BaZnPb6 [P4/mmm], on the lattice of BaZnIn6; HISS+SOC; theoretical bandgap: 0.0 eV
P1 Sb2 Sc4 Te1 [P4/mmm, No. 123]; PBEsol (remark: without LO-TO splitting); maximum zone-center phonon frequency (no LO-TO splitting): 259 cm^-1
Ca2AlNS2 [Cmc21]; r²SCAN; formation energy: -1.9 eV per atom
C5H3BrN2O2 [P1, No. 1], at 4 GPa; LDA (remark: doubtful); hole effective mass (harmonic mean over directions): 1.296 m_0